r2SCAN+rVV10 on rev-vdW-DF2 geometries predicts that an ordered monolayer of the phosphonic acid C11H26NO3P (R-PO(OH)2 → RPO3H* + ½ H2, R = 11-aminoundecyl) on (111) face of bare iridium (3.93 molecules per nm², 1 per cell) (remark: not checked against measurements; a thicker slab probably binds a little more strongly) has a reaction energy per molecule (from the uncoated surface and the gas, negative if favourable) of -2.48 eV. r2SCAN+rVV10 on rev-vdW-DF2 geometries gives an ordered monolayer of the carboxylic acid C13H26O2 (R-COOH → RCOO* + H*, R = dodecyl, H* on a surface anion) on bare tetragonal SrTiO3(001), SrO-ended (4.95 molecules per nm², 3 per cell) (remark: not checked against measurements; includes a rearrangement of the surface) a reaction energy per molecule (from the uncoated surface and the gas, negative if favourable) of -3.11 eV. BEEF-vdW on rev-vdW-DF2 geometries gives an ordered monolayer of the carboxylic acid C11H5F17O2 (R-COOH → RCOO* + ½ H2, R = 1H,1H,2H,2H-perfluorodecyl) on (111) face of bare silver (2.32 molecules per nm², 1 per cell) (remark: not checked against measurements) a reaction energy per molecule (from the uncoated surface and the gas, negative if favourable) of -0.67 eV and a work function of the uncoated surface of 4.65 eV. optB88-vdW on rev-vdW-DF2 geometries gives an ordered monolayer of the carboxylic acid C19H38O2 (R-COOH → RCOO* + H*, R = octadecyl, H* on a surface anion) on bare α-Al2O3(1-102) (2.74 molecules per nm², 2 per cell) (remark: not checked against measurements) a reaction energy per molecule (from the uncoated surface and the gas, negative if favourable) of -4.97 eV. optB88-vdW on rev-vdW-DF2 geometries predicts that an ordered monolayer of the phosphonic acid C8H19O3P (R-PO(OH)2 → RPO3* + H2, R = octyl) on bare NiAl(110) (4.33 molecules per nm², 1 per cell) (remark: not checked against measurements) has a reaction energy per molecule (from the uncoated surface and the gas, negative if favourable) of -3.23 eV. r2SCAN+rVV10 on rev-vdW-DF2 geometries gives an ordered monolayer of the phosphonic acid C12H24F3O3P (R-PO(OH)2 → RPO3H* + ½ H2, R = 12,12,12-trifluorododecyl) on clean RuAl(110) (3.19 molecules per nm², 2 per cell) (remark: not checked against measurements; r2SCAN+rVV10's magnetism here may be an artefact) a reaction energy per molecule (from the uncoated surface and the gas, negative if favourable) of -3.05 eV and a work function of the uncoated surface of 4.82 eV. rev-vdW-DF2 gives an ordered monolayer of C6H6O (R-OH → RO* + ½ H2, R = phenyl) on (111) face of bare nickel (3.21 molecules per nm², 1 per cell) (remark: not checked against measurements) a reaction energy per molecule (from the uncoated surface and the gas, negative if favourable) of -0.82 eV, a reaction energy per area (from the uncoated surface and the gas, negative if favourable) of -2.6 eV/nm² and a work function of the uncoated surface of 5.36 eV. r2SCAN+rVV10 on rev-vdW-DF2 geometries gives an ordered monolayer of the phosphonic acid C11H26NO3P (R-PO(OH)2 → RPO3H* + ½ H2, R = 11-aminoundecyl) on (111) face of bare platinum (5 molecules per nm², 1 per cell) (remark: not checked against measurements; includes a rearrangement of the surface) a reaction energy per molecule (from the uncoated surface and the gas, negative if favourable) of -2.03 eV. BEEF-vdW on rev-vdW-DF2 geometries predicts that an ordered monolayer of the sulfonic acid C6H6O3S (R-SO3H → RSO3* + H*, R = phenyl, H* on a surface anion) on bare AlN(10-10) (3.24 molecules per nm², 1 per cell) (remark: not checked against measurements) has a reaction energy per molecule (from the uncoated surface and the gas, negative if favourable) of -4.81 eV. rev-vdW-DF2 gives an ordered monolayer of the phosphonic acid C11H25O4P (R-PO(OH)2 → RPO3H* + ½ H2, R = 11-hydroxyundecyl) on (111) face of bare aluminum (4.15 molecules per nm², 2 per cell) (remark: not checked against measurements; a thicker slab binds a little more weakly) a reaction energy per molecule (from the uncoated surface and the gas, negative if favourable) of -3.43 eV and a reaction energy per area (from the uncoated surface and the gas, negative if favourable) of -14.2 eV/nm². optB88-vdW on rev-vdW-DF2 geometries predicts that an ordered monolayer of the carboxylic acid C13H23F3O2 (R-COOH → RCOO* + H*, R = 12,12,12-trifluorododecyl, H* on a surface anion) on bare rutile SnO2(110) (2.33 molecules per nm², 1 per cell) (remark: not checked against measurements; sensitive to the slab's thickness) has a reaction energy per molecule (from the uncoated surface and the gas, negative if favourable) of -3.94 eV. optB88-vdW on rev-vdW-DF2 geometries gives an ordered monolayer of the sulfonic acid C10H5F17O3S (R-SO3H → RSO3* + ½ H2, R = 1H,1H,2H,2H-perfluorodecyl) on (111) face of bare gold (2.75 molecules per nm², 1 per cell) (remark: not checked against measurements; without the herringbone reconstruction) a reaction energy per molecule (from the uncoated surface and the gas, negative if favourable) of -1.32 eV. BEEF-vdW on rev-vdW-DF2 geometries predicts that an ordered monolayer of the carboxylic acid C12H24O2 (R-COOH → RCOO* + H*, R = undecyl, H* on a surface anion) on bare rutile TiO2(110) (2.61 molecules per nm², 1 per cell) (remark: not checked against measurements; sensitive to the slab's thickness) has a reaction energy per molecule (from the uncoated surface and the gas, negative if favourable) of -1.92 eV. rev-vdW-DF2 predicts that an ordered monolayer of the carboxylic acid C13H23F3O2 (R-COOH → RCOO* + H*, R = 12,12,12-trifluorododecyl, H* on a surface anion) on bare monoclinic HfO2(001) substrate (3.79 molecules per nm², 1 per cell) (remark: not checked against measurements; the surface may rebuild to a lower form; includes a rearrangement of the surface) has a reaction energy per molecule (from the uncoated surface and the gas, negative if favourable) of -3.39 eV and a reaction energy per area (from the uncoated surface and the gas, negative if favourable) of -12.8 eV/nm². BEEF-vdW on rev-vdW-DF2 geometries predicts that an ordered monolayer of the carboxylic acid C7HF5O2 (R-COOH → RCOO* + H*, R = pentafluorophenyl, H* on a surface anion) on clean GaN(10-10) (2.43 molecules per nm², 2 per cell) (remark: not checked against measurements) has a reaction energy per molecule (from the uncoated surface and the gas, negative if favourable) of -3.46 eV. optB88-vdW on rev-vdW-DF2 geometries gives an ordered monolayer of the phosphonic acid C8H19O3P (R-PO(OH)2 → RPO3H* + ½ H2, R = octyl) on bare Cu(110) (3.19 molecules per nm², 2 per cell) (remark: not checked against measurements; a thicker slab binds a little more weakly) a reaction energy per molecule (from the uncoated surface and the gas, negative if favourable) of -2.68 eV.